Computed values

formula & symmetry & measured & theory & result \\
\hline
BaFe$_2$S$_4$ & I4/m & - & DFT-LDA & lattice parameter a 7.264 Å; unit-cell edge length c 4.947 Å; calculated density 4.800 g/cm³; mean nearest-neighbour distance 2.242 Å; shortest interatomic contact 2.085 Å \\
LiF & Fm-3m & a = 4.017 Å, density 2.64 g/cm³ (NaCl type) & GGA-PBE & lattice parameter a 4.068 Å; calculated density 2.559 g/cm³; mean nearest-neighbour distance 2.034 Å; average distance between Li and its 6 nearest neighbours 2.034 Å \\
Pt$_4$S$_3$Se$_4$Te & Pm & - & PBE+D3(BJ) & lattice parameter a 6.467 Å; lattice parameter b 3.736 Å; unit-cell edge length c 9.607 Å; calculated density 9.444 g/cm³; mean nearest-neighbour distance 2.468 Å; lattice parameter β (conventional cell) 90.60 deg \\
MgSc7 & P-6m2 & - & r²SCAN & lattice parameter a 6.589 Å; unit-cell edge length c 5.268 Å \\